Calculated properties

Crystal	Symmetry	Case	Method	Formation enthalpy [eV/atom]
hexagonal Au2Sn2Bi	P6_3/mmc, no. 194	-	DFT-r2SCAN	-0.1
CaCuBi	P63mc	-	r2SCAN+rVV10	-0.6
tetragonal Cr2ReO6	P4_2/mnm, no. 136	-	r2SCAN+U	-2.1
orthorhombic Na2Pd3S4	Immm, no. 71	-	DFT-r2SCAN	-0.8
triclinic Cs2Zn3N2S	P-1, no. 2	-	DFT-r2SCAN	-0.4
triclinic ordered AuI2.5Br0.5	P1, no. 1	-	r2SCAN+rVV10	-0.1
monoclinic HgPdV2S4	C2/m, no. 12	no spin	DFT-r2SCAN	-0.7
tetragonal Cs3AuO2	P4_2/mnm, no. 136	-	r2SCAN+rVV10	-1.2
monoclinic Se2S3Cl2	C2, no. 5	-	r2SCAN+D4	-0.1
monoclinic Ba2TaO3(BO3)	P2_1, no. 4	-	DFT-r2SCAN	-3.2
hexagonal ScV2B6	P6/mmm, no. 191	-	DFT-r2SCAN	-0.8
rhombohedral Lu2ZnTiO6	R3, no. 146	-	DFT-r2SCAN	-3.2
K2CaH4	I4/mmm	-	DFT-r2SCAN	-0.4
tetragonal YPt4Al4	P4/nmm, no. 129	-	DFT-r2SCAN	-1.1
hcp iron(I) hydride	-	-	DFT-r2SCAN	0.1
tetragonal Li2ZnSiS4	I-4, no. 82	-	DFT-r2SCAN	-1.2
tetragonal CsMgP	P4/nmm, no. 129	-	DFT-PBE	-0.6
cubic K2GeBr6	Fm-3m, no. 225	-	r2SCAN+rVV10	-1.2
NaSi2BO6	C2	-	DFT-r2SCAN	-2.8
rhombohedral PdCu4Zn2Sn	R3m, no. 160	-	DFT-r2SCAN	-0.1
SrRu2Si2	I4/mmm	no spin	DFT-r2SCAN	-0.7
cubic perovskite rubidium germanium trichloride	-	-	r2SCAN+rVV10	-1.5
monoclinic PtSeI	P2_1/m, no. 11	-	r2SCAN+D4	-0.3
hexagonal Y3CoAl3Ge2	P-62m, no. 189	-	DFT-r2SCAN	-0.8